{"formula": "CaSnN2", "sg": "R-3m", "xc": "PET-OMat-S (machine-learned potential)", "formation energy [eV/atom]": 0.0}
{"formula": "Zr2HfC3", "sg": "P-3m1", "case": "on the lattice of Zr2TiC3", "xc": "GGA-PBEsol", "density of states within about 0.2 eV of the Fermi level [states/eV per atom]": 0.142, "Drude plasma energy (mean over directions) [eV]": 3.358, "Drude plasma energy (along c) [eV]": 3.430, "resistivity times mean free path, ρλ (mean over directions) [10⁻¹⁶ Ω m²]": 29.35, "resistivity times mean free path, ρλ (in the basal plane) [10⁻¹⁶ Ω m²]": 30.24, "resistivity times mean free path, ρλ (along c) [10⁻¹⁶ Ω m²]": 27.72}
{"formula": "rock-salt titanium nitride", "case": "-2.4% uniaxial strain along [110]", "xc": "SevenNet-0 (machine-learned potential)", "energy relative to the unstrained cell [meV/atom]": 5.400, "uniaxial stress, positive in tension [GPa]": -7.616}
{"formula": "TaV2B6", "sg": "R-3m", "xc": "GGA-PBEsol", "density of states within about 0.4 eV of the Fermi level [states/eV per atom]": 0.424, "shear modulus (Hill average) [GPa]": 233.4, "Young's modulus (Hill average) [GPa]": 557.0, "highest zone-centre vibration of the computed cell [cm⁻¹]": 929.5, "energy of mixing from TaB2 and VB2 in the P6/mmm structure [meV/atom]": 21.83, "Poisson's ratio (Hill average)": 0.193}
{"formula": "zinc-blende AlP", "sg": "F-43m", "xc": "rev-vdW-DF2", "volume [Å³/atom]": 21}
{"formula": "AlB2-type niobium diboride", "case": "at 6 GPa", "xc": "GGA-PBE", "volume [Å³/atom]": 9}
{"formula": "anti-NiAs-type niobium nitride", "case": "at 8 GPa", "xc": "GGA-PBEsol", "resistivity from phonons at 300 K (in the basal plane) [μΩ cm]": 14.18, "resistivity from phonons at 300 K (along c) [μΩ cm]": 11.68, "electron-phonon coupling constant λ": 0.181, "electrons' mean free path at 300 K [nm]": 16.72, "observed": "NbN (fcc, Fm-3m) at ambient pressure: resistivity 78 μΩ cm; NbN (phase not stated) at ambient pressure: resistivity 58 μΩ cm, electron–phonon coupling constant 0.95 (femtosecond pump-probe reflectivity)"}
{"formula": "hcp Zn", "sg": "P63/mmc", "xc": "GGA-PBE", "remark": "without LO-TO splitting", "highest zone-center phonon frequency [cm-1]": 140, "observed": "highest zone-centre phonon 4.57 THz (hcp, 80 K, Γ3+ mode)"}
{"formula": "WPtSi", "sg": "F-43m", "xc": "r²SCAN", "computed band gap [eV]": 0.0}
{"formula": "rock-salt silver bromide", "sg": "Fm-3m", "case": "at 8 GPa", "xc": "PET-OMAD-S (machine-learned potential)", "bulk modulus [GPa]": 87, "observed": "AgBr (Fm-3m) at ambient pressure: bulk modulus 40.5 GPa"}
{"formula": "SrLiP", "sg": "P63/mmc", "xc": "PET-OMAD-S (machine-learned potential)", "shear modulus (Hill average) [GPa]": 35.24, "Young's modulus (Hill average) [GPa]": 83.71, "elastic constant C11 [GPa]": 101.1, "elastic constant C12 [GPa]": 19.13, "elastic constant C13 [GPa]": 26.49, "elastic constant C33 [GPa]": 62.63}
{"formula": "beta-magnesium silicide", "case": "+3% uniaxial strain along [001]", "xc": "GGA-PBEsol", "bulk modulus [GPa]": 52, "observed": "unstrained Mg2Si (Fm-3m): bulk modulus 57 GPa"}